- δ-molybdenum mononitride [P63mc, #186], (0001) plane strained biaxially by +1%: PET-OMAD-S (machine-learned potential) strain energy 3.159 meV/atom, avg. in-plane stress (+ = tension) 5.109 GPa